DFT results

We ran PET-OMat-S (machine-learned potential) on the (001) surface plane of La1 Rh1 Sn2 in Cmcm (t_film = 9.2 Å) and found that its surface energy γ is 0.8 J/m^2.